Task: estimate the r2SCAN+rVV10 result for SrGdCuSe3 [Pnma].
Answer: VB1–VB2 splitting in the spin channel of the VBM 0.01 eV

Task: estimate the r2SCAN+U result for orthorhombic Mn₂O₃Br [Pnma].
Answer: VB1–VB2 splitting in the spin channel of the VBM 0.00 eV